Compound  Space group  System  Method  Remark  Result
ScInN₂  P4̄2₁m, no. 113  superlattice with 2/2 periodicity  hybrid DFT (HSE06)  -  median of the optical transition energies 7.208 eV
AlGaS₂Te  Pmm2, no. 25  superlattice with 2/2 periodicity  DFT-PBEsol  -  enthalpy of formation -0.71 eV atom⁻¹
Ba2SrMgSe4  P2/m  -  GLLB-SC  -  effective mass of electrons 0.45 mₑ
WIr₂  C2/m, no. 12  -  vdW-DF3-opt1  doubtful: it includes the strain energy of another functional's geometry  enthalpy of formation -0.24 eV atom⁻¹
Nb₂NiRu  Pmmm, no. 47  superlattice with 3/3 periodicity  DFT (r2SCAN)  -  calculated E_g 0.00 eV
CaSn₂Se₃  P3̄m1, no. 164  -  DD-r2SCANH  -  calculated E_g 0.82 eV
Y10BC  P2/m  1 + 1 superlattice  MACE-MPA-0 (machine-learned potential)  -  atomic volume 28.3 Å3/atom
TaNb₂SiGe  Cmmm, no. 65  superlattice with 2/2 periodicity  DFT (LDA)  -  electronic density of states near the Fermi level (within about 0.4 eV) 0.553 states/eV per atom